First-principles data

- AuGaTeSe [I212121]: r²SCAN (remark: doubtful: the cell and its end members may not have kept one structure) ΔE_mix vs. I-42d AuGaTe2 and I-42d AuGaSe2 16.00 meV/atom
- Au2Ga2TeSe3 [C2]: vdW-DF3-opt2 (remark: doubtful: the cell and its end members may not have kept one structure) ΔE_mix vs. I-42d AuGaTe2 and I-42d AuGaSe2 -0.563 meV/atom